Simulation summary

Within PBE0, BaSn2Te3 (space group P-3m1, no. 164) (-1.2% uniaxial deformation along [0001]) is found to have a theoretical band gap of 1.35 eV. Pb5Mg2Se2Te5 (space group R3m, no. 160) was studied in PBEsol, where its theoretical band gap equals 0.36 eV.